Computed values

DFT (PBEsol) predicts that Cl diffusion along the coherent interface of Ir(111) with Ru(0001) (1:1 lattice match, 0° rotation, strains of 0.5% and 0.5% in Ru) (remark: the same calculation in r2SCAN missed its lab check; an idealized interface; the defect probably lies lower away from the interface) has an energy of the Cl interstitial or interstitialcy above the most stable state of Cl there of 3.28 eV.